First-principles data

1. atomic Br coadsorbed with 23.2 preadsorbed B atoms per nm² on Mo(110), supercell area of 1.12 nm²: rev-vdW-DF2 shortest bond from adsorbate Br to surface B 1.97 Å